Calculations on interstitial H (charge -1; with two electrons trapped on metals) in InGaZnO4 in the amorphous state with r2SCAN meta-GGA (remark: not checked against measurements; a learned potential made the glass; without the cell's charged background, about 0.2 eV higher per unit of positive charge; with the core hole its sign may differ; some sites may ionize in a larger cell; some sites aren't minima in HSE06; most sites include a lasting rearrangement of the glass; most sites are probably less stable than at charge +1) yield an average over 63 defect sites of the mean initial-state O 1s core-level binding-energy shift of non-hydroxyl O atoms within 4 Å of the defect, relative to the same atoms without the defect of -0.06 eV, a minimum over 63 defect sites of the mean initial-state O 1s core-level binding-energy shift of non-hydroxyl O atoms within 4 Å of the defect, relative to the same atoms without the defect of -0.40 eV and an initial-state O 1s BE shift (avg. over non-OH O within 4 Å of the defect vs. same atoms without it, max. of 63 sites) of 0.31 eV.